DFT results

β-ZrF4(100) with one extra ZrF4 unit, reaction Zr* + 4 F* + 2 CO(g) → ZrF4(CO)2(g) at the added Zr atom (originally bonded to 6 F), surface area of 1.54 nm² per cell by r²SCAN+rVV10 (remark: not checked against measurements) → overall reaction energy per atom removed 1.41 eV
the reaction O3* → O2* + O* on Ru(10-15) precovered with 1.2 dmpd per nm², 1.69 nm² cell, dmpd: 2,4-dimethylpentadienyl by harmonic transition-state theory on rev-vdW-DF2 (remark: this method missed its lab check on clean surfaces' barriers; no saddle was found on the path) → log10 of the reaction probability per collision from the gas (300 °C, if the layer doesn't block it) 0.0
ZB InP, In on the P site, charge q = 0, electron spin 1, symmetry ≈ C_3v by DD-PBE0 on HSE06 geometries → net spin on all the In atoms 1.24 electrons, net spin on all the P atoms 0.76 electrons
alpha-GaN, complex formed by an In dopant on a Ga site and a Ca dopant on a Ga site, charge +1, spin 1, about Cs symmetry, nucleus: Ga with 4 N at 1.91 to 1.99 Å, 1.99 Å from the atom with the most spin, mean of 2 alike by hybrid DFT (HSE06) (remark: the isotropic part lacks core polarization) → principal ⁶⁹Ga hyperfine value (smallest in size) -39.6 MHz, principal ⁶⁹Ga hyperfine value (middle in size) -41.6 MHz, principal ⁶⁹Ga hyperfine value (largest in size) -43.3 MHz
reaction in water from reactants H3PO4 and Si(SiH3)3(NHSiH3) to products SiH3(NH2) and Si(SiH3)3(OP(O)(OH)2), undissociated species, c = 1 mol/L, pure H2O as implicit solvent only by ωB97M-V/C-PCM//B3LYP-D4 (remark: checked against only a few measurements) → Gibbs energy of reaction at 25 °C -29.1 kJ/mol
Si30B8O72 glass (a borosilicate with cation ratio B:Si = 4:15), one CO2 molecule, most favorable site in one cell, center to nearest glass atom 2.85 Å before insertion, shortest contact after insertion 2.86 Å for C–O, no thermal motion by r²SCAN+rVV10 (remark: the glass is a bond-switching model) → Bader charge of the molecule -0.01 e, longest bond length in the molecule 1.170 Å, largest displacement of an atom of the glass 0.08 Å, strain energy of the glass 0.02 eV
Mg- and Nb-codoped o-Hf0.5Zr0.5O2 (Pca2₁), Mg at 6.25% and Nb at 12.5% of the cation sublattice, fully relaxed, one Hf13Zr13Nb4Mg2O64 special quasirandom structure (SQS), single-domain, x_1 along the long axis and x_3 along P, with P referenced to fluorite by hybrid DFT (HSE06) (remark: not checked against measurements) → elastic constant C44 86 GPa, elastic constant C55 73 GPa, elastic constant C66 114 GPa
reaction MoCp2Cl2* + H* → MoCp2Cl* + HCl* on Mo(110) by harmonic transition-state theory on RPBE//rev-vdW-DF2 (remark: the barrier may be far too high, as the path may not begin at the reactant's lowest pose; the path's real top is probably higher; probably too high; only an estimate, as no saddle converged) → log10 of the forward rate constant in s⁻¹ (200 °C, per site at unit coverages) -13.4, log10 of the forward rate constant in s⁻¹ (300 °C, per site at unit coverages) -8.4, log10 of the forward rate constant in s⁻¹ (400 °C, per site at unit coverages) -4.9
OH-terminated α-cristobalite SiO2(101) bearing 4.9 single Si–OH groups per square nanometer, Cl atom (in Cl2H2O2V; bonded to V) of the adsorbed product of the step O-VOCl2* + H2O → O-VCl2(OH)2* (earlier: VOCl3 binds at O-H and loses Cl as HCl), at a coverage of 0.61/nm² by PBEsol ΔSCF on r²SCAN+rVV10 geometries (remark: its lab check passed, but had no case like this; the product may have lower forms) → core-level Cl 2p3/2 binding energy (from the vacuum level of the adsorbate-free surface, calibrated to one measured line) 205.15 eV
reconstructed amorphous Al2O3 with F, recoil ejection of Al from the surface, outward normal recoil of Al (3 Al-O, 1 Al-F surface bonds, depth 2.74 Å below the top atom), cell area 1.11 nm², 0 K by r²SCAN molecular dynamics (remark: not checked against measurements; it probably comes clear as an ion, and the cost of making it neutral is counted; a learned potential made the glass) → threshold recoil energy 20.2 eV, ratio of the threshold recoil energy to the frozen-atom removal energy 1.18
OH-terminated m-HfO2(-111) (terminal OH: 2.3 nm⁻², bridging OH: 2.3 nm⁻²), C atom (in C6H15O3Ti; bonded to 3 H and C; one of 4 alike) of the adsorbed product of the step O-Ti(OiPr)3* + H2O → O-Ti(OH)(OiPr)2* + iPrOH (earlier: Ti(OiPr)4 binds at O-H and loses OiPr as iPrOH), at a coverage of 0.76/nm² by HSE06 ΔSCF on r²SCAN+rVV10 geometries (remark: not checked against measurements; the product may have lower forms) → core-level C 1s binding-energy shift (relative to C bonded to 3 H and C in gaseous Ti(OiPr)4) -0.38 eV
amorphous gallium-zinc oxide (5:1 Ga:Zn), O atom (neighbours Ga at 1.84 Å (which has 4 O), Ga at 2.01 Å (4 O), Zn at 2.05 Å (5 O), Ga at 2.23 Å (5 O); 2.58 Å from the defect) at an O vacancy (charge +2; the missing O was bonded to 3 Ga; nearest metals Ga at 2.1 Å, Ga at 2.6 Å, Ga at 2.7 Å, Ga at 2.9 Å and Ga at 3.8 Å) by HSE06 ΔSCF on r²SCAN geometries (remark: not checked against measurements; a learned potential made the glass; includes a lasting rearrangement of the glass; without the cell's charged background, about 0.2 eV higher per unit of positive charge) → core-level O 1s binding-energy shift (relative to its element's mean in the defect-free film) 0.20 eV
cubic Sc2O3, complex formed by a vacant Sc site and a Mg dopant on a Sc site, ground-state structure at each charge state q by DFT (r2SCAN) (remark: the supercell may bias an open shell's anisotropy; not checked against measurements) → slope of the formation energy with tensile biaxial strain in the (001) plane (charge -1, Fermi level at the valence band top, minimum over orientations) -67 meV/%, slope of the formation energy with tensile biaxial strain in the (001) plane (charge -1, Fermi level at the valence band top, maximum over orientations) 38 meV/%, slope of the formation energy with tensile strain under uniaxial stress along [110] (charge -1, Fermi level at the valence band top, minimum over orientations) -66 meV/%, slope of the formation energy with tensile strain under uniaxial stress along [110] (charge -1, Fermi level at the valence band top, maximum over orientations) 95 meV/%
Si(110), with one H on each top Si atom, etch step (*Si)(*SiH)2SiI + I2(g) → (*Si)(*SiH)SiI2 + *SiHI (I2 breaking the Si-Si chain bond), 1.25 nm² cell by r²SCAN+rVV10 (remark: this method missed its lab check on barriers; a lower path may exist) → activation barrier (from the adsorbed state) 2.50 eV, transition-state energy (relative to the separated reactants) 2.07 eV, reverse barrier 0.58 eV
diamond (C), O-vacancy complex, total magnetization (μB): 3 for q = -1, 2 for q = -2 by HSE06 + one-dimensional multiphonon theory (remark: the spin is unsure; a lower electronic state was found; from an extrapolated curve; such values missed their lab check badly, and real capture can be far faster) → direct multiphonon capture cross-section at 300 K (electron capture at charge -1) 9.7e-19 cm², direct multiphonon capture cross-section at 150 K (electron capture at charge -1) 1e-19 cm², direct multiphonon capture cross-section at 450 K (electron capture at charge -1) 2.7e-18 cm², direct multiphonon capture coefficient at 300 K (electron capture at charge -1) 1.6e-11 cm³/s, activation energy of the capture cross-section near 300 K (electron capture at charge -1) 0.07 eV
Ge(100)-p(2×2) (clean, buckled dimers), F atom (in F4W; bonded to W; F-W 1.84 Å; one of 2 alike) of the adsorbed product of the step WF5* → WF4* + F* (earlier: WF6 dissociates at its bond to F), at a coverage of 0.78/nm² by HSE06 ΔSCF on r²SCAN+rVV10 geometries (remark: its lab check passed, but had no case like this; the product may have lower forms; less sure, as electrons probably drifted into a level that the hole pulls down) → core-level F 1s binding energy (from the vacuum level of the adsorbate-free surface, calibrated to one measured line) 689.38 eV
formation of the [Mg(C3H2O4)(OH)(H2O)3]⁻ anion by H⁺ release from aqueous [Mg(C3H2O4)(H2O)4], ligand, in any protonation state: malonate by ωB97M-V/SMD//B3LYP-D4 with no outer waters and a literature proton hydration energy (remark: this method missed its lab check; the method's mean absolute error on like measurements is 4.1 log units) → pKa at 25 °C 14.2, standard Gibbs energy of reaction at 25 °C 80.9 kJ/mol
gas-phase oxidative-addition pathway from RhCl3 + Cl2 to RhCl5 by transition-state theory with Eckart tunneling on r²SCAN-D4//ωB97X-D3(BJ) (remark: the same calculation in ωB97M-V missed its lab check on rates; a ground state's spin is unsure; part of the path wasn't followed, so the barrier may be higher; needs a change of spin, so may be far slower; another path, which needs no crossing of spins, may set the rate; may be far slower at low pressure) → log10 of the rate constant in cm³ molecule⁻¹ s⁻¹ (100 °C, triplet path, high-pressure limit) -9.5, log10 of the rate constant in cm³ molecule⁻¹ s⁻¹ (200 °C, triplet path, high-pressure limit) -9.6, log10 of the rate constant in cm³ molecule⁻¹ s⁻¹ (300 °C, triplet path, high-pressure limit) -9.9, log10 of the rate constant in cm³ molecule⁻¹ s⁻¹ (400 °C, triplet path, high-pressure limit) -10.3
an O vacancy with added H near the interface of amorphous ZrO2 on amorphous Al2O3, 1.9 Å into the amorphous Al2O3 from interface 1 by DFT (r2SCAN) (remark: one site in one model; a metastable level in HSE06; the passivant doesn't stay bonded at the defect; the same calculation in HSE06 missed its lab check) → transition level above valence band of amorphous ZrO2 (+2/+1) 0.95 eV
2H-AlN, complex formed by a Zn dopant on an Al site and a Si dopant on an Al site, charge 0, atom: Si with 4 N at 1.73 to 1.79 Å, part of the defect by HSE06 ΔSCF on r²SCAN geometries (remark: such values missed their lab check; the frozen core may make Si's shifts 10 to 20% too large) → core-level Si 2p binding-energy shift (relative to Si on Al's site at charge +1) -0.64 eV
adsorbed NiI2 on Al-terminated NiAl(100) by rev-vdW-DF2 (remark: this method missed its lab check on binding energies) → harmonic free energy of adsorption at 10 Pa (200 °C) -4.13 eV, harmonic free energy of adsorption at 10 Pa (300 °C) -3.86 eV, harmonic free energy of adsorption at 10 Pa (400 °C) -3.59 eV
InGaZnO4 [P2/m], N on O's site next to a vacancy of In, Ga and Zn ordered in rows, charge +1, spin 1/2, on the In site with 6 O at a mean 2.19 Å and the O site with 1 Ga and 3 In at a mean 2.15 Å, about C1 symmetry, nucleus: In with 6 O at 2.08 to 2.44 Å, 3.32 Å from the atom with the most spin by r²SCAN on HSE06 geometries → quadrupole coupling eQVzz/h of ¹¹⁵In 255 MHz, net spin on the atom (in its Voronoi cell) 0.011 electrons
Si2 Zr1 [#63], freestanding 1.32-nm-diameter nanowire oriented along the [100] direction, 30-atom Zr10Si20 repeat unit by DFT (r2SCAN) (remark: partly reconstructed from the ideal cut) → density of states at the Fermi level 0.384 states/(eV atom)
monoclinic ZrO2 [#14], complex formed by a Mg dopant on a Zr site and a Mg dopant on a Zr site, ground-state structure at each charge state q by DFT (r2SCAN) (remark: the pair may not be bound; not checked against measurements) → relaxation volume (charge -4, Fermi level at the valence band top) 6.2 Å³, relaxation volume (charge -4, Fermi level at the conduction band bottom) 5.8 Å³, slope of the formation energy with tensile biaxial strain in the (001) plane (charge -4, Fermi level at the valence band top) -121 meV/%, slope of the formation energy with tensile strain under uniaxial stress along [100] (charge -4, Fermi level at the valence band top) -172 meV/%